| formula | symmetry | case | theory | result |
|---|---|---|---|---|
| PdBi | P63/mmc | - | PBEsol | density of states within about 0.2 eV of the Fermi level 0.524 states/eV per atom |
| ordered Ta0.5Nb0.5Co3 | P-6m2 | biaxial ε_∥ = -2.4%, (0001) plane | PBEsol | density of states within about 0.2 eV of the Fermi level 0.913 states/eV per atom; energy relative to the unstrained cell 25.19 meV/atom; mean in-plane stress, positive in tension -15.07 GPa |